Calculated properties

scheelite-type MoBaO4 (space group I41/a, No. 88)
functional: r²SCAN
DOS effective mass of electrons mde: 4.61 m_e
electron effective mass in the lightest direction: 2.29 m_e
heaviest principal electron mass: 22.81 m_e
CB to CB+1 separation ΔE at the CBM k-point: 0.16 eV
hole density-of-states effective mass: 9.29 m_e
hole effective mass in the lightest direction: 3.54 m_e

tetragonal barium copper sulfide BaCu2S2 (space group I4/mmm, No. 139)
functional: r²SCAN+rVV10
DOS effective mass of electrons mde: 0.45 m_e
electron effective mass in the lightest direction: 0.21 m_e
heaviest principal electron mass: 2.59 m_e
CB to CB+1 separation ΔE at the CBM k-point: 1.33 eV
hole density-of-states effective mass: 3.63 m_e
hole effective mass in the lightest direction: 1.08 m_e